We ran r2SCAN+rVV10 on a film of I4/mmm Y2BiO2(103) on Pbam Pb3O4(100) (remark: this method failed a lab check: work of separation) and found that its work of separation (WoS) is 1.52 J/m2. We ran r2SCAN with HSE06 band edges on a Zr/CdS(000-1) Schottky contact (remark: this method failed a lab check: a barrier's change between two contacts on one III–V crystal; this method failed a lab check: a barrier's change between two nitrides or other such compounds on Si or Ge) and found that its Schottky barrier height for electrons is -0.45 eV and its Schottky barrier height for holes is 2.62 eV. When Pnma SrTa2O6(100) with a P21/c Pb2O3(100) overlayer is calculated with r2SCAN+rVV10 with HSE06 band edges, the VBO (Pb2O3 relative to SrTa2O6) is 1.93 eV and the CBO (Pb2O3 relative to SrTa2O6) is -0.88 eV. When Pd2Ga on InAlP2(001) is calculated with r2SCAN with HSE06 band edges (remark: this method failed its lab check), the Schottky barrier height for electrons is 1.31 eV and the Schottky barrier height for holes is 0.92 eV. When WSi2 on SiGe(110) is calculated with r2SCAN meta-GGA, the interfacial energy is 1.81 J/m2. When Pm-3m TiRu(110) on F-43m AlP(110) is calculated with r2SCAN+rVV10, the shortest interatomic distance across the interface is 2.42 Å and the dipole-induced potential shift at the interface is -0.09 eV. We ran r2SCAN+rVV10 on a film of P4/nmm WO3(001) on P21/m HfSe3(001) and found that its work of separation (WoS) is 0.21 J/m2, its shortest interatomic distance across the interface is 3.08 Å and its dipole-induced potential shift at the interface is 0.78 eV. We ran r2SCAN+rVV10 on a film of I41/amd WB(001) on R-3m Sb2Te3(0001) and found that its shortest interatomic distance across the interface is 2.57 Å and its dipole-induced potential shift at the interface is 0.36 eV. When amorphous ZrO2 covered by crystalline TaWC2, interfacial oxygen 7 nm⁻² is calculated with r2SCAN meta-GGA (remark: a learned potential made the glass; this method failed its lab check), the effective metal work function is 4.029 eV. We ran r2SCAN+rVV10 on a film of Pnma Ir3Si4(100) on Cmcm CaSO4(001) (remark: this method failed a lab check: work of separation) and found that its work of separation (WoS) is 0.67 J/m2. We ran r2SCAN with HSE06 band edges on amorphous ZrO2 covered by crystalline MoNbN2, interfacial oxygen 2 nm⁻² (remark: a learned potential made the glass; doubtful) and found that its Schottky barrier height for holes is 3.561 eV. We ran r2SCAN with HSE06 band edges on a TiCu/Ga2AsSb(110) Schottky contact (remark: this method failed its lab check) and found that its Schottky barrier height for electrons is -0.05 eV and its Schottky barrier height for holes is 0.46 eV.